Simulation summary

In3Al2NSb4 (space group Imm2, no. 44) was studied in SevenNet-l3i5 (machine-learned potential), where its E_form equals -0.11 eV per atom.

Within r²SCAN, PdAlSn (space group F-43m, no. 216) (remark: without LO-TO splitting) is found to have an ω_max(Γ) of 209 1/cm.

Within GGA-PBEsol, TaNb3Ru4 (space group Imm2) is found to have a cell volume per atom of 15.5 Å^3/atom.

Within r²SCAN, Ga3AlN4 (space group I-42m, no. 121) (-4.5% uniaxial strain along [001]) is found to have an E_strain of 12.13 meV per atom and a tension-positive uniaxial stress of -7.169 GPa.

InAu2Sb (space group R-3m) (+0.8% uniaxial strain along [1-100]) was studied in HSE, where its frequency of the lowest Γ-point optical mode (negative values denote imaginary frequencies) equals 76.34 1/cm.

Within GGA-PBEsol, Sc2AgGa (space group Fm-3m) is found to have a cell volume per atom of 18.9 Å^3/atom.

Within r²SCAN+SOC, BaWF6 (space group R-3m, no. 166) (on the lattice of BaPbF6) (remark: doubtful: a missing or small moment may come from starting with too little spin, or none) is found to have a theoretical energy gap of 0.00 eV.

Within r²SCAN+D3(BJ)-ATM+SOC, ZrSe (space group Cmcm, no. 63) is found to have a cell volume per atom of 19.7 Å^3/atom.

Ga3AsN2 (space group P3m1, no. 156) was studied in optPBE-vdW, where its cell volume per atom equals 15.5 Å^3/atom.

Within PET-OMAD-S (machine-learned potential), In4AlPAs4 (space group Imm2, no. 44) (+3% uniaxial strain along [100]) is found to have a cell volume per atom of 26.8 Å^3/atom.

Within HISS, RuPtO4 (space group Cmmm, no. 65) (-2.4% biaxial strain in the (001) plane) is found to have an E_strain of 19.96 meV per atom and an average in-plane stress (σxx + σyy)/2 (tensile > 0) of -13.30 GPa.

Within GGA-PBEsol, Pb2MgS3 (space group P-3m1) is found to have a harmonic average of the effective mass of holes over crystal directions of 0.225 mₑ, an arithmetic mean of the Voigt and Reuss shear moduli of 32.62 GPa, a Young's modulus (Voigt–Reuss–Hill average) of 83.84 GPa, an elastic tensor component C11 of 99.65 GPa and an elastic tensor component C12 of 42.08 GPa.